Computed values

α-cristobalite SiO2(101) with 4.9 single silanols per nm², C atom (in C6H16MoN3; bonded to 3 H and C; one of 3 alike) of the adsorbed product of the step O-Mo(NtBu)2(NMe2)* → O-Mo(NtBu)(NMe2)(NH)* + Me2C=CH2 (earlier: Mo(NtBu)2(NMe2)2 binds at O-H and loses NMe2 as HNMe2), coverage 0.61 per nm² by r²SCAN ΔSCF on r²SCAN+rVV10 geometries (remark: its lab check passed, but had no case like this; the product may have lower forms) -> C 1s core-level binding energy (CLBE, from the surface's pre-adsorption vacuum level, aligned to one measured peak) 290.31 eV